Within r2SCAN, Co6NiP4 [P-6m2] is found to have an electrons per atom (filled shells, Co 3d) of 8.0, a band centre from the Fermi level (filled shells, Co 3d) of -2.10 eV, an electrons per atom (filled shells, Ni 3d) of 8.9, a band centre from the Fermi level (filled shells, Ni 3d) of -1.47 eV, an electrons per atom (filled shells, P 3p) of 3.7 and a band centre from the Fermi level (filled shells, P 3p) of -5.46 eV.

Within r2SCAN, PdCrTeO6 [P42nm] is found to have a net magnetic moment of 0.08 μB/atom.

Within r2SCAN, BaMg5Pd2 [Immm] is found to have a field gradient Vzz (Ba) of 6.71 ×10²¹ V/m², a field gradient's asymmetry (Ba) of 0.71, a quadrupole coupling size (Ba) of 38.3 MHz, a highest NQR line (Ba) of 20.7 MHz, a field gradient Vzz (Pd) of -3.06 ×10²¹ V/m² and a field gradient's asymmetry (Pd) of 0.51.

Within r2SCAN+rVV10, KCaNpCl6 [P-31c] is found to have an energy above hull of 62 meV/atom, a cohesive energy of 4.30 eV/atom, a density of 3.10 g/cm³ and a formation energy with spin-orbit coupling of -2.496 eV/atom.

Within r2SCAN, Sr2CuZn3Ge4 [P-4m2] is found to have a shear modulus of 32.4 GPa, a Young's modulus of 83.8 GPa, a Poisson ratio of 0.30, a density of 6.11 g/cm³, a hydrostatic bulk modulus of 68.4 GPa and a universal anisotropy index of 0.07.

Within r2SCAN+U, Sr2TaWO6 [Fm-3m] is found to have a mean electron effective mass of 0.62 m_e.

Within r2SCAN+rVV10 shifted to the HSE06 gap, C14H26CdN2O14S2 [P-1] is found to have an onset of direct absorption at 1 per μm of 3.61 eV, a calculated onset above band gap of 0.22 eV, an onset of direct absorption at 10 per μm of 3.61 eV, a direct absorption at 589 nm of 0.00 per μm and an efficiency of an ideal solar cell 0.5 μm thick by direct absorption of 0.8 %.

Within r2SCAN, EuCuTeO6 [P-31c] is found to have an energy above hull of 0.0 meV/atom, a cohesive energy of 4.43 eV/atom, a density of 6.43 g/cm³ and a formation energy with spin-orbit coupling of -1.608 eV/atom.

Tl2TcBr2F4 [C2/m] was studied in r2SCAN+rVV10, where its mean Bader charge (Tl) equals 0.82 e, its mean Bader charge (Tc) equals 2.10 e, its mean Bader charge (Br) equals -0.48 e and its mean Bader charge (F) equals -0.70 e.

Within r2SCAN, Ba3Gd2IrO9 [P-3m1] is found to have an electron density of states mass of 1.8 m_e, an effective density of conduction states at 300 K of 5.9e+19 per cm³, a distance to the next conduction band of its spin of 0.13 eV, a distance to the conduction bottom of the other spin of 3.55 eV, a hole mass of 1.7 m_e and a hole density of states mass of 1.8 m_e.

Sc6Rh5Ge [Immm] was studied in r2SCAN (remark: metallic, and in good metals electrons carry most of the heat), where its bulk over shear modulus equals 2.71, its longitudinal sound speed equals 5.41 km/s, its transverse sound speed equals 2.69 km/s, its mean sound speed equals 3.02 km/s, its Debye temperature equals 350 K and its minimum lattice thermal conductivity equals 0.91 W/(m K).

Within r2SCAN+U, Ni2Fe3V(PO4)6 [R3] is found to have an elastic constant (C15) of 0.6 GPa.